Computed values

[r²SCAN] VNiRh2 (P4/mmm): Curie temperature = 141 K, magnetic transition temperature (MFA) = 149 K, Weiss constant θ = 149 K, magnon bandwidth W = 221 meV
[r²SCAN] hexagonal Zr6MnSi2 (No. 189): Curie temperature = 289 K, magnetic transition temperature (MFA) = 442 K, Weiss constant θ = 442 K, spin-wave stiffness coefficient = 575 meV Å², exchange stiffness A = 2.8 pJ/m
[r²SCAN] YScCo2Ge2 (P-3m1): Curie temperature = 123 K
[r²SCAN] cubic Ba4CaHf3O12 (No. 229): Curie temperature = 121 K, spin-wave stiffness coefficient = 1420 meV Å², exchange stiffness A = 3.7 pJ/m
[r²SCAN] orthorhombic TiTa14Cr (No. 65): Curie temperature = 119 K, magnetic transition temperature (MFA) = 157 K, Weiss constant θ = 157 K, magnon bandwidth W = 62 meV
[r²SCAN] tetragonal Ti5NbBi2 (No. 115): Curie temperature = 243 K, magnetic transition temperature (MFA) = 311 K, Weiss constant θ = 308 K, spin-wave stiffness coefficient = 381 meV Å², exchange stiffness A = 4.6 pJ/m
[r²SCAN] orthorhombic Ti2Fe2Zn (No. 71): Curie temperature = 373 K
[r²SCAN] tetragonal ScZrFeNi (No. 99): Curie temperature = 501 K, magnetic transition temperature (MFA) = 634 K, Weiss constant θ = 634 K, magnon bandwidth W = 670 meV
[r²SCAN] orthorhombic La5Ga2Bi2 (No. 64): Curie temperature = 80 K, magnetic transition temperature (MFA) = 92 K, Weiss constant θ = 92 K, magnon bandwidth W = 57 meV
[r²SCAN] cubic Sr4NiSb3O12 (No. 229): Curie temperature = 85 K, magnetic transition temperature (MFA) = 101 K, Weiss constant θ = 101 K
[r²SCAN] orthorhombic ZrTiMn (No. 74): Curie temperature = 426 K, magnetic transition temperature (MFA) = 501 K, Weiss constant θ = 501 K, magnon bandwidth W = 157 meV
[r²SCAN] AgMnSeF2 (P4/mmm): Curie temperature = 380 K, magnetic transition temperature (MFA) = 575 K, Weiss constant θ = 575 K, spin-wave stiffness coefficient = 129 meV Å², exchange stiffness A = 2.8 pJ/m